r2SCAN run on non-crystalline InGaZnO4, Ga atom (bonded to 4 O; 3.80 Å from the defect) at an O vacancy (charge 0; the missing O was bonded to 2 In and 1 Zn; nearest metals Zn at 1.7 Å, In at 1.8 Å, In at 2.2 Å, Zn at 2.7 Å and Zn at 3.1 Å) (remark: not checked against measurements; a learned potential made the glass; with the core hole its sign may differ) finished: initial-state chemical shift of the Ga 1s binding energy from its mean in the defect-free film = 0.14 eV, Ga 1s BE shift (initial state only, same atom, defective minus pristine) = -0.01 eV